Computed values

HSE06 run on Ba2NdSbO6 in R-3, vanadium-on-Sb substitution (remark: 4f levels left out) finished: ε(2-/4-) − E_v = 4.68 eV, E_c − ε(2-/4-) = 1.05 eV
r2SCAN run on monoclinic zirconia in P2_1/c, Al-on-Zr substitution next to an O vacancy (Al_Zr–V_O) finished: minimum energy found with respect to the nearest pair for charge +1 and defect–defect distance 4.91 Å = 0.73 eV, minimum energy found with respect to the nearest pair for charge +1 and defect–defect distance 5.02 Å = 0.83 eV